{"formula": "4H-SiC", "sg": "P63mc", "case": "F on C's site next to a vacancy of Si, 4H polytype, charge -2, spin 1/2, on the hexagonal site of Si and the quasi-cubic site of C, about C1 symmetry, nucleus: C with 3 Si at 1.79 to 1.80 Å, 3.38 Å from the atom with the most spin", "xc": "PBEsol on HSE06 geometries", "A_iso(¹³C) [MHz]": 17.3, "dipolar ¹³C hyperfine coupling constant T (A∥ = a_iso + 2T) [MHz]": 5.62, "N↑ − N↓ in the atom's Voronoi cell [electrons]": 0.065}